## rhombohedral Ga₂TeS [R3m]
rev-vdW-DF2 results
electron band mass: 0.21 m₀

## monoclinic LiScCl₄ [P2/m]
r2SCAN+D3(BJ) results
atomic volume: 22.5 Å^3/atom